{"formula": "h-BN", "sg": "P63/mmc", "case": "C on B's site next to C on N's site, at the measured lattice, charge +1, spin 1/2, about C2v symmetry, nucleus: B with 3 N at 1.43 to 1.48 Å, 3.78 Å from the atom with the most spin, mean of 2 alike", "xc": "DD-PBE0 on HSE06 geometries", "isotropic ¹¹B hyperfine coupling constant [MHz]": -3.81, "A_dip(¹¹B) (A∥ = A_iso + 2A_dip) [MHz]": 0.63, "boron-11 quadrupole coupling constant (QCC) [MHz]": 3.63, "Voronoi atomic spin population ρ [electrons]": -0.003}